{"compound": "non-crystalline In–Ga–Zn oxide with [In]:[Ga]:[Zn] = 1:4:1", "system": "O atom (bonded to 2 Ga; to 1 In and 2 Ga without the defect; 3.74 Å from the defect) at interstitial H (charge -1; as a hydroxyl; nearest metals Ga at 2.4 Å, Ga at 2.5 Å, In at 2.5 Å, Ga at 3.3 Å and Ga at 3.5 Å)", "method": "HSE06 on r2SCAN geometries", "remark": "such values missed their lab check; a learned potential made the glass; the structure isn't a minimum in HSE06; metals trap two of the electrons, and in HSE06 such forms are almost never as stable as charge +1; includes a lasting rearrangement of the glass; the sign means little, as η is near 1", "¹⁷O quadrupolar coupling constant C_Q [MHz]": 5.04}
{"compound": "TiN (titanium(III) nitride)", "space_group": "Fm-3m, No. 225", "system": "ordered alloy with Fe substituting for 1 of 8 Ti atoms, neutral Ti7FeN8 cell of symmetry Fm-3m, in tension along [100], other stresses relaxed", "method": "GGA-PBEsol", "remark": "not checked against measurements; earlier instabilities weren't tested; the pure host has one before its peak", "ideal strength in tension (first peak of the true stress vs. strain curve) [GPa]": 31.9, "critical engineering strain εc at peak tensile stress [%]": 13.1, "relative change in ideal tensile strength (ITS) compared with the undoped material [%]": -10.1}
{"compound": "AlAs (aluminium arsenide)", "space_group": "F-43m, No. 216", "system": "[111] compression with full transverse and shear relaxation", "method": "r²SCAN", "remark": "past the first instability in r2SCAN", "σ_true (compression positive) at compressive strain ε = 20% [GPa]": 25.4, "σ_true (compression positive) at compressive strain ε = 22% [GPa]": 26.2, "σ_true (compression positive) at compressive strain ε = 23.1% [GPa]": 26.4, "σ_true (compression positive) at compressive strain ε = 24% [GPa]": 26.4, "σ_true (compression positive) at compressive strain ε = 25% [GPa]": 26.0, "σ_true (compression positive) at compressive strain ε = 26% [GPa]": 25.1}
{"compound": "Langmuir–Hinshelwood step cyclo[C(CH2O)CHCHCHCH](a) + O(a) → cyclo[C(CHO)CHCHCHCH](a) + OH(a) over Ir(100)", "method": "r2SCAN+rVV10//rev-vdW-DF2", "remark": "the same calculation in rev-vdW-DF2 missed its lab check", "E_act vs. separately adsorbed reactants [eV]": 1.40}